Simulation summary

With DFT (r2SCAN), we obtain for a (10-10)-oriented surface of FePt5 in P-62m (d_slab = 16.5 Å) a N(E) within ~0.2 eV of E_F of 0.870 states/eV per atom, a spin polarization near the Fermi level of -26.28 % and a largest local magnetic moment (spin contribution) of 3.583 μB.
With hybrid DFT (HSE06), we obtain for a (110)-oriented surface of NbCo2Ga in Fm-3m (d_slab = 6.2 Å) a calculated electronic band gap of 0.0 eV.
With HISS+SOC, we obtain for a (100) film of cobalt digermanide (CoGe2) (thickness ≈ 7 Å, Pt substituted for the outermost Co) a N(E) within ~0.2 eV of E_F of 0.340 states/eV per atom.
Calculations on a (001)-oriented surface of RbNaMgO2 in C2/c (d_slab = 4.6 Å) with r²SCAN+D3(BJ) yield a γ_surf of 0.9 J/m^2.
With DFT (r2SCAN), we obtain for Bi replacing Sn (next to 1 Ge and 3 Sn) in Sn5Ge4Si3 in Cm (1 out of 15) an a-axis lattice constant of 15.78 Å, a b lattice parameter of 4.226 Å, a unit-cell edge length c of 10.15 Å, a ⟨d⟩ from the doped site to its 4 NNs of 2.806 Å and a change in cell volume per atom of 0.774 %.
With PET-MAD-S 1.6 (machine-learned potential), we obtain for a (10-10)-oriented surface of Sc4AgCu2Ga in R-3m (d_slab = 6.7 Å) a γ_surf of 1.5 J/m^2.
Calculations on Sc2HfP2 in P4/mbm with DFT (PBEsol) yield a lowest zone-center optical phonon frequency (negative if imaginary) of 107.6 1/cm.
Calculations on Hf2RuZn in P4/mmm with hybrid DFT (HSE06) (remark: doubtful: it includes the strain energy of another functional's geometry) yield a formation energy from the elements of -0.6 eV/atom.
With r²SCAN+SOC, we obtain for Ru substituting for Mo in gamma-MoC in P-6m2 (1 in 18) a N(E) within ~0.4 eV of E_F of 0.194 states/eV per atom.
With MS-PBEl, we obtain for a (100)-oriented surface of BaPd2SnSb in P4/nmm (d_slab = 7.0 Å) a N(E) within ~0.2 eV of E_F of 0.639 states/eV per atom.
With DFT (r2SCAN), we obtain for Ba2CuAu3P8 in C2 a density of 6.140 g/cc, an average nearest-neighbor distance of 2.395 Å, an a-axis lattice constant of 6.406 Å, a b lattice parameter of 22.24 Å, a unit-cell edge length c of 5.455 Å and an angle β between the conventional lattice vectors a and c of 125.0 °.
With r²SCAN+D3(BJ)-ATM, we obtain for a (010)-oriented surface of SrCa2Te3 in Immm (d_slab = 12.8 Å) an ionization energy of 4.8 eV.
With rev-vdW-DF2, we obtain for a neutral vacant Ba site in Ba2AuN2 in P-1 (30-atom simulation cell, with respect to the elemental phases) (remark: doubtful: it includes the strain energy of another functional's geometry) a formation enthalpy of 3.0 eV.
With hybrid DFT (HSE06), we obtain for MnCoPdAu6 in Cm a calculated electronic band gap of 0.0 eV.
Calculations on TiV3N4 in Pm-3m with RPA@PBEsol (remark: doubtful: it includes the strain energy of another functional's geometry) yield an energy of mixing ΔE_mix (reference states: TiN and VN, both in space group Fm-3m) of 3.929 meV/atom.
With DFT (PBEsol), we obtain for Ta replacing Hf in HfVMn4 in F-43m (1 out of 4) a N(E) within ~0.4 eV of E_F of 1.472 states/eV per atom and a spin polarization near the Fermi level of 3.57 %.